Simulation summary

diamond cubic Si, Sn-Fe pair (Sn_Si–Fe_i), charge +1, spin 3/2, about C2v symmetry, nucleus: Si with 4 Si at 2.34 to 2.41 Å and 1 Fe at 2.77 Å, 2.77 Å from the atom with the most spin, mean of 4 alike; HSE06 hybrid DFT; Voronoi atomic spin population ρ -0.009 electrons; integrated s spin density inside the atomic PAW sphere 0.001 electrons; p-projected spin magnetization within the atom's PAW sphere -0.005 electrons; d contribution to the site's PAW-sphere spin magnetisation 0.002 electrons